First-principles data

(110)-oriented silicon in which every top surface atom carries one H atom, etch step (*Si)(*SiH)SiF2 + HCl(g) → (*SiH)SiClF2 + *SiH (HCl breaking the Si-Si back bond; once the site has reacted with 1 HF), A<sub>cell</sub> = 1.25 nm² / RPBE//r2SCAN+rVV10 (remark: not checked against measurements) / ΔE<sub>ads</sub> prior to reaction (< 0 when bound) 0.01 eV / reaction energy ΔE<sub>r</sub> (product relative to isolated reactants) -1.29 eV
amorphous SiO<sub>2</sub> surface with 4.1 OH nm⁻², etch step (*O)SiF3 + HCl(g) → *OH + SiClF3(g) (HCl breaking the last Si-O back bond; once the site has reacted with 2 HF), one Si at the site coordinated before the step to F at 1.57, 1.57 and 1.57 Å and O at 1.59 Å, 1.45 nm² simulation cell / RPBE//r2SCAN+rVV10 (remark: not checked against measurements; one patch of a glass that a learned potential made; one site of one small amorphous model; the surface is metastable, as it has a lower form) / ΔE<sub>ads</sub> before reaction (negative if bound) -0.18 eV / ΔE<sub>r</sub> from isolated reactants to desorbed products 0.24 eV / reaction energy from the separated reactants to the separated products, at the best site found 0.20 eV / reaction energy with products still adsorbed, relative to the separated reactants 0.27 eV